Computed values

AlV₂C [P6₃/mmc], iron substituting for vanadium (Fe(V))
functional: DFT-r2SCAN
Fe site moment, m(Fe): 2.43 μ_B
V_rel: -0.8 Å3
minimum Fe-C distance: 2.02 Å